Computed values

PBEsol on HSE06 geometries run on cubic diamond (C), Be–Sn defect pair (BeC–SnC), charge +1, spin 1/2, about Cs symmetry, nucleus: C with 4 C at 1.52 to 1.55 Å, 2.37 Å from the atom with the most spin, mean of 4 alike finished: isotropic HFCC for ¹³C = 6.32 MHz, ¹³C anisotropic hyperfine parameter b (A∥ = a + 2b) = 2.66 MHz, net unpaired spin inside the atomic Voronoi polyhedron = 0.018 electrons